First-principles data

a Si dangling bond (backed by three O) near the interface of SiO2 on Si0.5Ge0.5(001) strained to Si (3.6 Å into the amorphous SiO2 from interface 2, total charge 0, reaction: Si• + H2O → Si-OH + H) was studied in RPBE (remark: one path at one site in one model; an end point may not be fully relaxed; not checked against measurements), where its energy of the transition state relative to the final state equals 0.63 eV.
Within RPBE, a dangling bond of C3≡Si• type near the SiO2/4H-SiC(11-20) interface (0.8 Å into the 4H-SiC from interface 1, total charge 0, reaction: Si• + H2 → Si-H + H) (remark: one path at one site in one model; the end is hardly a minimum; the same calculation in HSE06 missed its lab check) is found to have an energy of the transition state relative to the final state of 0.00 eV and a ΔE = E_final − E_initial of 0.77 eV.
The reaction GeH4(g) → GeH3* + H* (dissociative adsorption) at the two atoms of one dimer (bare Ge and bare Ge) on otherwise Cl-covered Ge(001)-2×1 (2.56 nm² cell) was studied in rev-vdW-DF2//r²SCAN+rVV10 (remark: r2SCAN+rVV10 missed its lab check on barriers; other bonds change too; the product isn't quite the equation's), where its ΔE‡_rev equals 0.42 eV.
Within hybrid DFT (HSE06), three-coordinated Si defect (2 × Si, 1 × O neighbors) near the interface of Si(001) with HfO2 (0.4 Å into the Si from interface 1, the upper (001) face of Si against HfO2, total charge +1, reaction: Si-H + H on an anion → bare Si + H2) (remark: one path at one site in one model; the end was held apart, and is no minimum; a doubtful saddle; no saddle lies above both ends; more than one step, with one saddle converged; this method missed its lab check) is found to have an energy of the transition state relative to the final state of 0.00 eV.
Within RPBE, three-coordinated Si defect (2 × Si, 1 × O neighbors) near the interface of Si(001) with SiO2 (1.2 Å into the Si from interface 1, total charge 0, reaction: Si• + H2O → Si-OH + H) (remark: one path at one site in one model; the released atom ends up bonded, not free; an end point may not be fully relaxed; more than one step, with one saddle converged; not checked against measurements) is found to have an energy of the transition state relative to the final state of 1.18 eV.
Within HSE06-D3(BJ)//r²SCAN+rVV10, the reaction O-Hf(C5H5)(NMe2)2* + H2 → O-HfH(C5H5)(NMe2)* + HNMe2 (co-reactant's ligand exchange; following O-H* + HfCp(NMe2)3 → O-Hf(C5H5)(NMe2)2* + HNMe2; the grafted Hf is bonded to one O of the surface) on hydroxylated (101) surface of α-cristobalite SiO2, 4.9 OH nm⁻², all single silanols (1.63 nm² cell) (remark: r2SCAN+rVV10 missed its lab check on barriers; a lower path may exist; other bonds change too) is found to have a reverse activation barrier measured from the adsorbed final state of 0.99 eV and a ΔE‡_overall, largest rise from any state to a subsequent one, desorption step included of 1.03 eV.
O-vacancy defect near the interface between Si4O5N2 and Si(001) (4.7 Å into the amorphous Si4O5N2 from interface 1, total charge 0, reaction: among the atoms of Si-Si + a free H atom, a step that forms Si-H) was studied in RPBE (remark: one path at one site in one model; a more direct path may be much lower; a doubtful saddle; no saddle lies above both ends; more than one step, with one saddle converged; not checked against measurements), where its energy of the transition state relative to the final state equals 2.72 eV.
a-SiO2/a-InGaZnO4 interface with a nearby oxygen vacancy (1.3 Å into the amorphous InGaZnO4 from interface 1, total charge +1, reaction: H in the O vacancy → the vacancy + H on a nearby anion) was studied in HISS (remark: one path at one site in one model; the products have a lower arrangement; not checked against measurements), where its energy of the transition state relative to the final state equals 0.73 eV and its ΔE = E_final − E_initial equals 1.08 eV.